First-principles data

* (101) surface of α-cristobalite SiO₂ with 4.9 fluorine atoms per square nanometer, etch step (*O)2SiF2 + HF(g) → (*O)SiF3 + *OH (HF breaking the Si-O back bond; once the site has reacted with 1 HF), 1.63 nm² cell: HSE06-D3(BJ)//r2SCAN+rVV10 with a CCSD(T) cluster correction (remark: r2SCAN+rVV10 missed its lab check on barriers) activation barrier (from the adsorbed state) 1.28 eV, transition-state energy (relative to the separated reactants) 1.13 eV, reverse barrier 1.26 eV, overall barrier (largest rise from any state to a later one) 1.28 eV
* otherwise H-covered Si(001)-2×1, with one Sb atom in the nearest like top site that isn't bonded to the site, reaction SiH2Cl2(g) → SiH2Cl* + Cl* (dissociative adsorption) at the two atoms of one dimer (bare Si and bare Si), no H on Sb, 2.36 nm² cell: HSE06-D3(BJ)//r2SCAN+rVV10 (remark: r2SCAN+rVV10 missed its lab check on barriers) activation barrier (from the adsorbed state) 0.01 eV, transition-state energy (relative to the separated reactants) -0.55 eV, reverse barrier 2.06 eV, overall barrier (largest rise from any state to a later one) 0.01 eV
* clean silicon (100) surface with p(2×2) ordering of buckled dimers, reaction Si2H6 → SiH2(SiH3)* + H*, 1.18 nm² cell: HSE06-D3(BJ)//r2SCAN+rVV10 (remark: r2SCAN+rVV10 missed its lab check on barriers; a lower path may exist) activation barrier (from the adsorbed state) 0.22 eV, transition-state energy (relative to the separated reactants) -0.62 eV
* amorphous Al₂O₃ film surface with an areal OH density of 7.2/nm², reaction OH* + ethanedithiol → C2H5S2* + H2O (ethanedithiol = 1,2-ethanedithiol), 1.11 nm² cell: optB88-vdW//r2SCAN+rVV10 (remark: r2SCAN+rVV10 missed its lab check on barriers; one patch of a glass that a learned potential made; the slab has a lower form) activation barrier (from the adsorbed state) 0.58 eV, transition-state energy (relative to the separated reactants) -0.53 eV
* otherwise H-covered Si(001)-2×1 with rebonded SB steps, reaction SiHCl3(g) → SiHCl2* + Cl* (dissociative adsorption) at two neighbouring rebonded atoms at a step's foot (bare Ge and bare Ge), 4.73 nm² cell: r2SCAN+rVV10 (remark: this method missed its lab check on barriers) activation barrier (from the adsorbed state) 0.26 eV, transition-state energy (relative to the separated reactants) -0.13 eV, reverse barrier 1.67 eV, overall barrier (largest rise from any state to a later one) 0.26 eV
* hydroxylated m-ZrO₂(-111) with 4.5 bridging OH/nm², reaction C6H11* + H2O → C6H12O + H* at a full inhibitor layer of 3-hexyne (bound by hexyne + H* → C6H11*; 3.0 per nm²), 1.33 nm² cell: optB88-vdW//r2SCAN+rVV10 (remark: r2SCAN+rVV10 missed its lab check on layers' densities and losses; a higher saddle may lie on the way) activation barrier (from the adsorbed state) 2.67 eV, transition-state energy (relative to the separated reactants) 1.48 eV
* Cu₂O(100) slab with 5.6 bridge-bonded OH per nm² (native Cu oxide model), reaction Ru(tmm)(CO)3 → Ru(tmm)(CO)2* + CO (Ru(tmm)(CO)3 = tricarbonyl(trimethylenemethane)ruthenium), 1.43 nm² cell: r2SCAN+rVV10 (remark: this method missed its lab check on barriers; the saddle may be that of another motion) activation barrier (from the adsorbed state) 1.18 eV, transition-state energy (relative to the separated reactants) 0.46 eV
* amorphous Ta₂O₅ film surface with an areal OH density of 4.7/nm², reaction O-H* + Ru(PhEt)(Et-chd) → O-Ru(PhEt)(Et-chd·H)* (Ru(PhEt)(Et-chd) = (1-ethyl-1,4-cyclohexadiene)(ethylbenzene)ruthenium), 1.27 nm² cell: rev-vdW-DF2//r2SCAN+rVV10 (remark: r2SCAN+rVV10 missed its lab check on barriers; a lower path may exist; a structure isn't fully relaxed; one patch of a glass that a learned potential made; the slab has a lower form) activation barrier (from the adsorbed state) 0.66 eV, transition-state energy (relative to the separated reactants) -0.60 eV
* Cl-covered Cu(100) (5.9 Cl atoms per nm² on the terrace), etch step *CuCl + *Cl → CuCl2(g) (the Cu is an adatom, and takes Cl from the terrace), 1.01 nm² cell: r2SCAN+rVV10 (remark: not checked against measurements) activation barrier 0.08 eV, reverse barrier (from the adsorbed products) 0.33 eV
* amorphous HfF4, ligand transfer F* + SiHCl(CH3)2 → Cl* + SiHF(CH3)2, which hands Cl to a top Hf atom (originally bonded to 6 F), 1.39 nm² cell: RPBE//r2SCAN+rVV10 (remark: r2SCAN+rVV10 missed its lab check on barriers; one site of one small amorphous model) activation barrier (from the adsorbed state) 0.58 eV, transition-state energy (relative to the separated reactants) 0.75 eV, reverse barrier (from the adsorbed products) 0.51 eV, overall barrier (largest rise from any state to a later one, desorption included) 0.75 eV
* bare Nb(110), etch step SF6(g) → 5 F (each on 3 Nb) + SF (on 3 Nb) (SF6 breaking its S-F bond), 1.23 nm² cell: rev-vdW-DF2//r2SCAN+rVV10 (remark: not checked against measurements) activation barrier (from the adsorbed state) -0.03 eV, transition-state energy (relative to the separated reactants) -0.21 eV, reverse barrier 14.82 eV, overall barrier (largest rise from any state to a later one) 0.00 eV
* a-MoO₃ with 4.1 OH/nm² (Mo native oxide model), reaction Mo(cht)(CO)3 → Mo(cht)(CO)2* + CO (Mo(cht)(CO)3 = tricarbonyl(cycloheptatriene)molybdenum), 1.46 nm² cell: r2SCAN+rVV10 (remark: this method missed its lab check on barriers; an electron probably moves on adsorption; from a constrained structure, not a true saddle; one patch of a glass that a learned potential made) activation barrier (from the adsorbed state) 0.44 eV
* bare W(110), reaction OMe* + H* → MeOH (ligand's removal by adsorbed hydrogen; following MeOH → OMe* + H*), 1.13 nm² cell: rev-vdW-DF2//r2SCAN+rVV10 (remark: not checked against measurements) activation barrier 1.78 eV, reverse barrier (from the adsorbed products) 0.19 eV, overall barrier (largest rise from any state to a later one, desorption included) 2.35 eV
* (0001) surface of β-Si₃N₄ with 6.0 NH₂ nm⁻² and 6.0 NH nm⁻², etch step (*N)2(*NH)Si(NH2) + HF(g) → (*N)2(*NH)SiF + NH3(g) (HF replacing NH2, with a neighbouring group of the surface as the proton's relay), 1.50 nm² cell: ωB97M-V//r2SCAN+rVV10 (remark: r2SCAN+rVV10 missed its lab check on barriers; a higher saddle may lie on the way; the saddle covers only a later part of the step) activation barrier (from the adsorbed state) 1.65 eV, transition-state energy (relative to the separated reactants) 0.97 eV
* amorphous TiO₂ film surface with an areal OH density of 4.1/nm², reaction O-H* + Ru(C6H6)(chd) → O-Ru(C6H6)(chd·H)* (Ru(C6H6)(chd) = (benzene)(1,3-cyclohexadiene)ruthenium), 1.46 nm² cell: optB88-vdW//r2SCAN+rVV10 (remark: r2SCAN+rVV10 missed its lab check on barriers; a lower path may exist; one patch of a glass that a learned potential made) activation barrier (from the adsorbed state) 0.48 eV, transition-state energy (relative to the separated reactants) -0.80 eV
* clean Ge(001)-(2×1) apart from the reaction site, reaction GeH3* → GeH2* + H* (decomposition of an adsorbed fragment; the group's H moves to a surface Ge atom that is bonded to its site, and its Ge atom bonds to a surface Ge atom that is bonded to its site) at neighbouring atoms of two dimers in one row (Ge-GeH3 and Ge-H), 2.56 nm² cell: r2SCAN+rVV10 (remark: this method missed its lab check on barriers; a state with two lone dangling bonds may have a lower, spin-polarized form) activation barrier 0.46 eV, reverse barrier 0.53 eV